Simulation summary

compound  space group  theory  remark  energy difference ΔE with respect to the zincblende phase [meV/atom]
gallium(III) phosphide  R$\bar{3}$m  revPBE  doubtful: it includes the strain energy of another functional's geometry  134.4